{"formula": "AuSn2Sb2(1 0 0) slab", "sg": "Aea2, No. 41", "case": "13.1 Å film", "xc": "r2SCAN+SOC", "remark": "doubtful: it includes the strain energy of another functional's geometry", "surface energy [J/m2]": -0.03}
{"formula": "MnP-type RhGe(0 0 1) slab", "case": "9.7 Å film", "xc": "DFT (PBEsol)", "surface energy [J/m2]": 1.84}
{"formula": "Co2AsI(11-20) slab", "sg": "P-6m2, No. 187", "case": "9.0 Å film", "xc": "DFT (PBEsol)", "surface energy [J/m2]": 0.62}
{"formula": "Hf2TiC3(1 1 0) slab", "sg": "I4/mmm, No. 139", "case": "9.0 Å film", "xc": "DFT (PBEsol)", "surface energy [J/m2]": 1.87}
{"formula": "α-cristobalite-like CO2(1 0 0) slab", "sg": "P4_12_12, No. 92", "case": "6.1 Å film", "xc": "DFT-LDA", "remark": "doubtful: it includes the strain energy of another functional's geometry", "surface energy [J/m2]": 0.09}
{"formula": "CdZnSSe", "sg": "P3m1", "case": "(11-20) surface, 8.2 Å film", "xc": "DFT (PBE)", "surface energy [J/m2]": 0.27}
{"formula": "rock-salt AlAs(0 0 1) slab", "sg": "Fm-3m, No. 225", "case": "7.9 Å film", "xc": "DFT (PBEsol)", "surface energy [J/m2]": 0.62}
{"formula": "CoNiSi4(1 0 0) slab", "sg": "C2/m, No. 12", "case": "12.3 Å film", "xc": "DFT (PBE)", "remark": "doubtful: it includes the strain energy of another functional's geometry", "surface energy [J/m2]": 1.30}
{"formula": "zinc-blende ZnO(1 1 0) slab", "case": "9.7 Å film", "xc": "MACE-MPA-0 (machine-learned potential)", "surface energy [J/m2]": 0.94}
{"formula": "CaHCl", "sg": "P63/mmc", "case": "(11-20) surface, 7.7 Å film", "xc": "PW91", "remark": "doubtful: it includes the strain energy of another functional's geometry", "surface energy [J/m2]": 0.55}
{"formula": "Fe4Ni3(1 1 0) slab", "sg": "C2/m, No. 12", "case": "7.9 Å film", "xc": "DFT (PBE)", "surface energy [J/m2]": 2.14}
{"formula": "stishovite (SiO2)", "sg": "P42/mnm", "case": "(100) surface, 14.8 Å film", "experiment": "SiO2 (amorphous): mean surface energy = 0.26 J/m² (296 K, total surface energy, anhydrous, heat of solution)", "xc": "BKS (force field)", "surface energy [J/m2]": 3.05}
{"formula": "Ag2Ga", "sg": "P-62m", "case": "(10-10) surface, 6.8 Å film", "xc": "MACE-MPA-0 (machine-learned potential)", "surface energy [J/m2]": 0.73}
{"formula": "CoCuSi4(11-20) slab", "sg": "R-3m, No. 166", "case": "7.7 Å film", "xc": "DFT (PBE)", "remark": "doubtful: it includes the strain energy of another functional's geometry", "surface energy [J/m2]": 1.12}
{"formula": "In2CTe(11-20) slab", "sg": "R3m, No. 160", "case": "4.0 Å film", "xc": "DFT (PBE)", "surface energy [J/m2]": 0.37}
{"formula": "GeSiN2O(0 0 1) slab", "sg": "P2_1, No. 4", "case": "4.8 Å film", "xc": "DFT-LDA", "remark": "doubtful: it includes the strain energy of another functional's geometry", "surface energy [J/m2]": 1.67}